Computed values

According to PET-OMat-S (machine-learned potential), Pt4CoFe (No. 11) (remark: without LO-TO splitting) has a highest optical phonon frequency at Γ of 204 cm-1.